Computed values

According to ωB97X-D3(BJ), the transition state of the gas-phase ligand exchange Nb(CH3)3Cl2 + Zn(C2H5)2 → Nb(C2H5)(CH3)3Cl + Zn(C2H5)Cl (singlet path) has a C-Zn MBO (additional reactant–reactant bond) of 0.27 and a sum of Hirshfeld atomic charges Σq over the fragment from reactant 1 of -0.07 e.